First-principles data

According to HSE06 hybrid DFT, Zn4MnSe4Te [I-4] (on the lattice of Cd4MnSe4Te) has a net spin moment of 0.50 μ_B/atom.